Calculations on cubic Ag3InHfTe4 (silver indium hafnium telluride) (P-43m, #215) with r²SCAN+rVV10 shifted to the HSE06 gap yield a direct absorption coefficient at 589 nm of 1.1 per μm and a limiting efficiency of a 0.5-micrometre-thick solar cell based on the direct absorption spectrum of 19.8 %.

With r²SCAN+rVV10, we obtain for trigonal LiInThCl6 (lithium indium thorium chloride) (P-31c, #163) a theoretical direct gap E_g,dir with spin-orbit coupling included of 3.32 eV.